First-principles data

Mg8Rh2Pt3Sn3 (space group Pm-3m) by r2SCAN meta-GGA → average volume per atom 17 Å³/atom
Rb2NaTaS4 (space group Fddd) by r2SCAN meta-GGA → calculated density 3.18 g/cm3, decomposition energy (negative if stable) 46 meV atom⁻¹, cohesive energy Ec 4.21 eV per atom